{"formula": "Q³ α-cristobalite SiO2(101) surface (4.9 SiOH nm⁻²)", "case": "band of the O-H stretch of hydrogen-bonded OH bonded to Hf and Si (one mode per cell) at the reacting site before the step O-HfBr3* + NH3 → O-HfBr2(NH2)* + HBr (earlier: HfBr4 binds at O-H and loses Br as HBr), 1.6 nm² surface cell", "xc": "HSE06-D3(BJ)", "bond length averaged over the stretching bonds [Å]": 0.972}